First-principles data

Calculations on Pt4GeSi (space group C2/m) with GGA-PBE yield a shortest distance between two atoms of 2.471 Å.